DFT results

La2Ni (C2/m) | r2SCAN meta-GGA (remark: doubtful: it relaxed to a cell whose proportions differ from the given one's by over 8%) | lowest Γ-point phonon frequency excluding acoustic modes (imaginary reported as negative): 47.13 1/cm
CuGePS (R3m), (11-20) surface, 7.5 Å film | HISS (remark: doubtful: it includes the strain energy of another functional's geometry) | surface energy: 0.7 J/m²
CrB-type NiB | optPBE-vdW | DOS near EF (about ±0.4 eV): 0.342 states/eV per atom
Ru4NiGe5 (C2/m) | r2SCAN meta-GGA | average distance between Ge and its 8 nearest neighbours: 2.599 Å
Ba2ZnReO6 (Fm-3m), neutral O vacancy, 40-atom cell | GGA-PBEsol | total spin moment ms of the cell: 6 μB | maximum spin magnetic moment on a single atom: 0.907 μB
Sr2Cu3O5 (Cmmm), (100) surface, 5.8 Å film | GGA-PBEsol | surface energy: 1.0 J/m²
NbCr2Se6, neutral Se vacancy (next to 2 Cr and 1 Nb) in a sheet, 27-atom cell | HSE06 hybrid DFT | maximum spin magnetic moment on a single atom: 3.022 μB
Be2H4BNO3F2 (R3) | r2SCAN+D3(BJ) | lattice parameter a: 4.438 Å | c-axis lattice parameter: 18.93 Å
PtAgCu2 (P4/mmm) | HSE06 hybrid DFT (remark: doubtful: it includes the strain energy of another functional's geometry) | formation energy: -0.1 eV atom⁻¹
Cs4ZnAs2(11-20) surface (R-3m), t_film = 12.3 Å | PET-OMat-S (machine-learned potential) | surface energy: 0.2 J/m²
Zr2AuAl2(100) surface (P4/mbm), t_film = 19.7 Å | rVV10 | electron work function: 3.9 eV
Cu2Al3 (Fmmm) | OFR2 | volume per atom: 14 Å³/atom
PdTa2Te6 (C2/m) | optPBE-vdW | DOS near EF (about ±0.2 eV): 0.292 states/eV per atom
L12 NbRu3, Ru-site Hf (Hf(Ru)), substitution level 1/24 | DFT-LDA | DOS near EF (about ±0.4 eV): 1.081 states/eV per atom
β′-MoO3 (P21/c), Mo-site La (La(Mo)) (site 2 of 2), substitution level 1/8 | r2SCAN meta-GGA | total spin moment ms of the cell: 3 μB | maximum spin magnetic moment on a single atom: 0.731 μB
Ni5PdFe2 (I4/mmm) | HSE06 hybrid DFT (remark: doubtful: it includes the strain energy of another functional's geometry) | formation energy: -0.2 eV atom⁻¹